Calculated properties

reaction W((CH3)3CN)(N(CH3)2)2* → W((CH3)3CN)(N(CH3)2)* + N(CH3)2* on W(110); RPBE//rev-vdW-DF2 (remark: this method puts whole depositions too far uphill); Δ_rE for separately adsorbed species: -0.62 eV
Ta(NH2)I3* → Ta(NH2)I2* + I* on the N-terminated ε-TaN(10-11) surface; r2SCAN+rVV10//rev-vdW-DF2 (remark: this method puts whole depositions too far uphill); Δ_rE for separately adsorbed species: -0.53 eV
bare Ru(0001), reaction Ru(chd)(CO)3 → C9H7O3Ru* + H* (by C-H scission; Ru(chd)(CO)3 = tricarbonyl(1,3-cyclohexadiene)ruthenium) at a full inhibitor layer of trimethoxy(propyl)silane (bound by Si(nPr)(OMe)3 → SiC6H15O3* + ½ H2; 1.9 per nm²), 1.57 nm² cell; rev-vdW-DF2//r2SCAN+rVV10 (remark: not checked against measurements; no path to this product was searched; the inhibitors move aside, over an unknown barrier); reaction energy from the separated reactants to the adsorbed products: -0.91 eV
gaseous Hf(OMe)4(PH3), name: tetramethoxo(phosphine)hafnium; PBE0-D3(BJ)//ωB97X-D3(BJ) (remark: not checked against measurements); vertical ionization energy: 8.69 eV; adiabatic ionization potential with rearrangement of the cation: 7.50 eV
SiMe3(OMe) adsorbed on Si(100)-(2×1), with one Cl on each dimer atom, coverage 0.85 × 10¹⁴ cm⁻², molecular state; RPA+rSE@PBEsol//r2SCAN+rVV10 (remark: not checked against measurements); E_ads (negative for stable adsorption): -0.37 eV
InGaZnO4 with an amorphous structure, Ga atom (bonded to 5 O; 3.73 Å from the defect) at an O vacancy (charge +2; the missing O was bonded to 3 In and 1 Zn; nearest metals In at 2.1 Å, Zn at 2.2 Å, In at 2.4 Å, In at 2.9 Å and Ga at 3.0 Å); HSE06 on r2SCAN geometries (remark: such values missed their lab check; a learned potential made the glass; the sign means little, as η is near 1); ⁷¹Ga quadrupolar coupling constant C_Q: -23.1 MHz
non-crystalline Al2O3 carrying 7.2 OH per nm² of surface, surface Al atom (bonded to 5 O, and to O of the adsorbate; 1.9 Å below the adsorbate-free surface's top heavy atom) beside intact adsorbed tBuCOOH, coverage = 0.90/nm2; HSE06 ΔSCF on r2SCAN+rVV10 geometries (remark: one small patch, and a learned potential made the glass; the surface is metastable, as it has a lower form); Al 2p3/2 core-level shift with respect to the substrate line: 0.84 eV
gas-phase dissociation IrMeF⁻ (rearranged) → IrF⁻ + CH3; ωB97M-V//ωB97X-D3(BJ) (remark: not checked against measurements; unsure, as CCSD(T) disagrees; includes a large, rough spin-orbit shift; a ground state's spin is unsure); 0 K dissociation energy: 3.21 eV
non-crystalline In-Zn oxide of metal composition In:Zn = 1:1, O atom (bonded to 3 In; 3.32 Å from the defect) at interstitial H (charge +1; as a hydroxyl; nearest metals In at 2.3 Å, Zn at 2.5 Å, In at 2.6 Å, In at 2.6 Å and In at 2.9 Å); HSE06 on r2SCAN geometries (remark: such values missed their lab check; a learned potential made the glass); ¹⁷O QCC (C_Q): 5.18 MHz
N on O's site in amorphous In-Zn oxide (In:Zn = 1:2), at an O site originally bonded to Zn at 1.88 Å, In at 2.03 Å, In at 2.05 Å; HSE06 (relaxed in HSE06) (remark: a learned potential made the glass; not checked against measurements, and a related check on crystals missed; one site in one model); defect correlation energy U_eff: 0.05 eV
WCl6 [R-3]; RPBE//rev-vdW-DF2 (remark: not checked against measurements; has imaginary modes); heat of formation: -0.79 eV per atom [measured: formation enthalpy = -602.5 kJ/mol (298 K)]
vacuum-separated HfO2 (010) slab containing 2 cation planes and constructed from the antipolar orthorhombic structure (space group Pbca), indices defined for lattice constants 10.0, 5.2, 5.0 Å, nothing adsorbed; LDA on r2SCAN+rVV10 geometries (remark: not checked against measurements); E_rel of the parent crystal (reference: bulk monoclinic P21/c): 28.9 meV per cation
NH bound to the (001) face of β-Mo2N terminated by both molybdenum and nitrogen; rev-vdW-DF2 (remark: this method missed its lab check); ΔE_f [NH3(g)/H2(g) reference]: -0.87 eV
an extra Ru atom in amorphous LaAlO3, charge -1, Fermi level at mid-gap, mean over cells' lowest sites; r2SCAN+rVV10 on r2SCAN geometries (remark: not checked against measurements; a learned potential made the glass); solution energy referenced to bulk Ru: 4.56 eV; solution energy with a gas-phase Ru atom as reference: -2.11 eV
InGaZnO4:Sn (R3m, 25% substitution on the Zn site, [Sn] = 3.1×10²¹ cm⁻³), crystal with separate Ga and Zn layers, neutral dopants in a periodic supercell, undoped r2SCAN lattice parameters, without SOC; r²SCAN (remark: not checked against measurements); calculated in-gap impurity band centroid above the valence band edge: 2.66 eV; calculated lowest energy of the dopant-induced band in the gap, referenced to the top of the valence band: 1.42 eV; calculated upper edge of the in-gap impurity band relative to the VBM: 3.02 eV; filling factor of the impurity band within the energy gap: 100 %; percentage tin character of the dopant-induced band in the gap: 27 %; fraction of the in-gap impurity band localized on the nearest neighbors of Sn: 44 %
N DB (two Si backbonds) + H near the Si3N4/Si(001) interface, 0.6 Å into the a-Si3N4 from interface 2; r²SCAN (remark: one site in one model; a lower structure may be missing; not checked against measurements); energy required to remove H as a free atom with E_F at the top of the Si valence band: 3.60 eV; binding energy referenced to a single H atom in vacuum (Fermi level midway between the Si VBM and CBM, positive for exothermic binding): 3.22 eV; binding energy referenced to a single H atom in vacuum (n-type limit with E_F at the Si CBM, positive for exothermic binding): 2.84 eV
amorphous In-Ga-Zn-O (In:Ga:Zn = 2:1:3), O atom (bonded to 2 In, 1 Ga and 1 Zn at 1.96 to 2.41 Å), no defects, quench #1; r²SCAN (remark: such values missed their lab check; a learned potential made the glass; the sign means little, as η is near 1); ¹⁷O QCC (C_Q): 1.64 MHz; electric-field-gradient (EFG) asymmetry η: 0.94
hydroxylated hexagonal La2O3(0001), with 10.0 OH per nm², etch step *La + *OH + HBr(g) → *La-Br + H2O(g) (HBr turning OH into H2O), 1.20 nm² cell; ωB97M-V//r2SCAN+rVV10 (remark: not checked against measurements; a better way to the gas may need less; the surface has many forms, and lower ones may exist; the surface is metastable, as it has a lower form); E_des of the gaseous product: 0.28 eV
H-covered 4H-SiC(000-1) with bilayer steps, apart from the reacting sites, reaction SiH3CH3(g) → SiH2CH3* + H* (dissociative adsorption) at two neighbouring atoms of a step's edge (bare Si and bare Si), 2.62 nm² slab cell; ωB97M-V//r2SCAN+rVV10 (remark: not checked against measurements; a structure isn't fully relaxed; its electronic state is in doubt); adsorption energy of the reactant before it reacts (negative values mean binding): -0.32 eV; product energy referenced to the separated reactants: -3.39 eV
sinoite (Si2N2O), H interstitial (H(i)), spin magnetic moments of 1 and 0 μB in charge states 0 and -1, respectively; DD-r2SCAN (remark: one charge is never the lowest (negative U); such values missed their lab check); ΔE_rel at q = 0, initial geometry q = -1: 2.62 eV; ΔE_rel at q = -1, initial geometry q = 0: 2.33 eV
β-Si3N4, N-on-Si antisite defect (N(Si)), total magnetic moment 0 μB for q = -3 and 1 μB for q = -4, metastable configuration at q = -3; DD-r2SCAN (remark: a lower electronic state was found; one charge is never the lowest (negative U); the same atoms are lower as another defect; an unsure charge correction; one vibration describes it poorly; from an extrapolated curve; such values missed their lab check); Huang–Rhys factor in charge state -4, starting from the geometry of charge state -3: 70
B-Ta2O5, W interstitial (W(i)); G0W0 from r2SCAN + r2SCAN relaxation energies (remark: a lower state may be missing; spin-orbit coupling matters here, and is left out; less sure for a partly filled d or f shell; an unsure finite-size correction; the host's gap is unsure; not converged with the cell's size; not checked against measurements); (+6/+5) CTL above the VBM: 2.54 eV; (+5/+4) CTL above the VBM: 2.82 eV; (+4/+2) CTL above the VBM: 3.12 eV
single gas-phase pair of neutral O and Si atoms, lowest state found, E_int/V_nn, with V_nn the nuclear repulsion energy; scalar-relativistic r2SCAN (remark: not checked against measurements); φ(r = 0.1 Å): 0.526; φ(r = 0.125 Å): 0.462; φ(r = 0.15 Å): 0.410; φ(r = 0.2 Å): 0.330; φ(r = 0.25 Å): 0.267; φ(r = 0.3 Å): 0.213
Co on W's site in free-standing monolayer 2H-WS2; r2SCAN+rVV10 with spin–orbit coupling (remark: such values missed their lab check); (+1/0) CTL above the VBM: 0.04 eV; (+1/0) CTL below the CBM: 1.67 eV; ε(+1/0) − E_vac: -5.68 eV; (0/−1) CTL above the VBM: 1.06 eV; (0/−1) CTL below the CBM: 0.65 eV; ε(0/-1) − E_vac: -4.66 eV
breakdown of COH already adsorbed on N/Ti-terminated TiN(100) into OH* and adsorbed C; r2SCAN+rVV10//rev-vdW-DF2 (remark: not checked against measurements); Δ_rE for separately adsorbed species: -0.88 eV
reaction Al(CH3CH(CH2)CH3)3* → Al(CH3CH(CH2)CH3)2* + CH3CH(CH2)CH3* on Al-terminated Al3Ti(110); optB88-vdW//rev-vdW-DF2 (remark: this method puts whole depositions too far uphill); Δ_rE for separately adsorbed species: -0.33 eV
reaction H2* → 2 H* on Si-terminated tetragonal MoSi2(112) precovered with 14.5 O per nm², simulation cell of 1.24 nm² in the surface plane; RPBE//rev-vdW-DF2 (remark: the layer has a lower arrangement that the search missed; the surface itself rearranges; may include a further rebuilding of the surface; it binds differently on the clean surface); transition-state energy relative to that on the clean surface, both referenced to the gas phase: 0.61 eV
GaAs (space group F-43m) doped with 3.4×10²⁰ cm⁻³ Cd occupying 1.56% of the Ga sublattice, periodically repeated neutral dopants, lattice constants fixed at the undoped r2SCAN values, no SOC; TASK on r2SCAN geometries (remark: not checked against measurements); ε_v − ε_F for the undoped host with a jellium background at matched hole concentration: 0.151 eV
amorphous In-Ga-Zn oxide (In:Ga:Zn = 1:3:2), O atom (bonded to 1 In and 2 Ga; 3.02 Å from the defect) at interstitial H (charge -1; as H on metal; nearest metals Ga at 1.6 Å, Ga at 2.5 Å, Zn at 2.8 Å, Zn at 2.9 Å and Zn at 3.4 Å); LAK on r2SCAN geometries (remark: such values missed their lab check; a learned potential made the glass; usually not the lowest form at this charge; includes a lasting rearrangement of the glass); ¹⁷O QCC (C_Q): 5.54 MHz
Si–O scission (cluster: Si(CH3)3-OSiH3, model for: low-k OSG, etchant: NH3, solvent: water), 3 extra explicit H2O, [etchant] = 1 M, associative pathway; PBE0-D3(BJ)/SMD//B3LYP-D4 (remark: this method missed its lab check); ΔG‡ at 25 °C (maximum rise in G from the reactants or any prior minimum): 109.8 kJ/mol; log10 of the Eyring rate constant per bond (s⁻¹) at 25 °C and 1 M etchant: -6.4
Cl substituting for Si at the metastable form of the coincidence interface of Si-terminated NiSi2(111) with O-terminated α-quartz SiO2(0001), one solute atom per 0.88 nm², matched at 7:4 surface cells, rotated by 19.1°, SiO2 strained by 2.4% and 2.4%; RPBE (remark: not checked against measurements; an idealized interface, with no sites tried inside the SiO2; the partner has distorted; the clean interface may be only metastable; the solute relaxes over 1 Å off that site); lowest segregation energy, referenced to a substitutional site in bulk NiSi2 (negative values favour segregation): -3.25 eV
Ir [Fm-3m], A step (close-packed, with a square microfacet) on the (111) surface, unreconstructed, one layer high, from the vicinal (223) surface with terraces 11.0 Å wide; GGA-PBEsol; decrease in step formation energy per step period upon structural relaxation: 143 meV; additional missing neighbours per period along the step compared with the terraces (within 3.25 Å): 2; period along the step edge: 2.71 Å; h_step: 2.21 Å